The etch step *NH2 + *NH → *N + NH3(g) (NH3 forming from NH2 and a neighbouring NH; once the site has reacted with 3 HCl) on adsorbate-free β-Mo₂N(001) (1.44 nm² supercell) was studied in r²SCAN+rVV10 (remark: r2SCAN+rVV10's magnetism here may be an artefact; the surface is metastable, as it has a lower form), where its N-H distance at the transition state (a bond that the reaction forms) equals 1.42 Å, its N-H distance at the transition state (a bond that the reaction breaks) equals 1.23 Å, its N-Mo distance at the transition state (a bond that the reaction breaks, shorter of two) equals 2.14 Å, its N-Mo distance at the transition state (a bond that the reaction breaks, longer of two) equals 3.89 Å and its lower bound on the transition state's imaginary frequency equals 1377 cm-1.